Calculated properties

1. Ge3Si2 (space group #15), neutral Ge-on-Si antisite (Ge_Si) (next to 4 Ge), 50 atoms per supercell: PBE0 computed largest Eg near the Fermi energy 1.778 eV, computed HOMO-LUMO energy gap ΔEHL 1.778 eV [lab value: Si0.4Ge0.6 (alloy, amorphous): optical gap 1.41 eV (film, hydrogenated alloy)]
2. delafossite CuAlO2 (space group R-3m), Rh substituting for Al, 1 in 7: HSE06 hybrid DFT computed largest Eg near the Fermi energy 3.455 eV, computed HOMO-LUMO energy gap ΔEHL 3.455 eV